{"formula": "aminated (001) surface of monoclinic HfO2 with 3.8 bridging NH2 and 3.8 bridging OH groups per nm²", "case": "Cl atom (bonded to Mo, and to Hf of the surface; accepting an H bond from N) of intact adsorbed MoO2Cl2, at a coverage of 0.95/nm²", "xc": "PBEsol ΔSCF on r2SCAN+rVV10 geometries", "remark": "not checked against measurements; the surface is metastable, as it has a lower form", "core-level Cl 2p3/2 binding-energy shift (relative to Cl bonded to Mo in gaseous MoO2Cl2) [eV]": -3.75}
{"formula": "α-cristobalite SiO2(101) with 4.9 single silanols per nm²", "case": "C atom (in C13H17HfO4; bonded to H, 2 C and Hf; C-C 1.48 to 1.54 Å, C-Hf 2.29 Å) of the adsorbed product of the step O-Hf(MeCp)2(OMe)* + O3 → O-Hf(MeCp)(OMe)(MeCpO3)* (earlier: Hf(MeCp)2Me(OMe) binds at O-H and loses Me as CH4), coverage 0.61 per nm²", "xc": "r2SCAN ΔSCF on r2SCAN+rVV10 geometries", "remark": "not checked against measurements; the product may have lower forms", "core-level C 1s binding-energy shift (relative to C bonded to H, 2 C and Hf in gaseous Hf(MeCp)2Me(OMe), a mean over 4 such atoms) [eV]": -0.56, "initial-state part of the C 1s shift (relative to C bonded to H, 2 C and Hf in gaseous Hf(MeCp)2Me(OMe), a mean over 4 such atoms) [eV]": 0.06, "final-state (screening) part of the C 1s shift (relative to C bonded to H, 2 C and Hf in gaseous Hf(MeCp)2Me(OMe), a mean over 4 such atoms) [eV]": -0.62}